Within ωB97X-D3(BJ), the activated complex through which RuF5 and SiCl4 exchange ligands in the gas phase to form RuClF4 and SiCl3F (quartet path) is found to have a r_Si–F (forming bond) of 1.81 Å and a Mayer bond order of the forming Si-F bond of 0.63.
the metathesis reaction IrH2F4 + SiH4 → IrH3F3 + SiH3F in the gas phase was studied in ωB97X-D3(BJ), where its Si–F internuclear separation for the new bond in the second-listed product equals 1.61 Å, its MBO of the newly formed Si–F bond in product 2 equals 1.06 and its Hirshfeld charge on Si in the second product equals 0.43 e.
Within ωB97X-D3(BJ), the transition state of the gas-phase ligand exchange MoO2F2 + SiH(CH3)3 → MoH(O)2F + SiF(CH3)3 (singlet path) is found to have a r_Si–F (forming bond) of 1.94 Å and a Mayer bond order of the forming Si-F bond of 0.47.
Within B3LYP-D4/C-PCM, the first transition state in the aqueous cleavage of the Si-F bond of Si(OH)3-F by water (no further explicit waters, etchant at 1 mol/L, associative path; at this point: Si-O forms) is found to have a Si–F distance to the leaving group of 1.634 Å, an imaginary frequency magnitude of 115 cm⁻¹, a length of the partially formed Si-O bond of 2.576 Å and a bond angle between the attacking and departing groups of 179 degrees.
the transition state of the gas-phase protolysis SiF2I2 + HI → SiFI3 + HF (singlet path) was studied in ωB97X-D3(BJ), where its breaking silicon–fluorine bond distance equals 1.87 Å, its Mayer bond order (MBO) of the Si–F bond being broken equals 0.61, its breaking hydrogen–iodine bond distance equals 2.00 Å, its Mayer bond order (MBO) of the H–I bond being broken equals 0.38, its r_Si–I (forming bond) equals 2.75 Å and its Mayer bond order of the forming Si-I bond equals 0.71.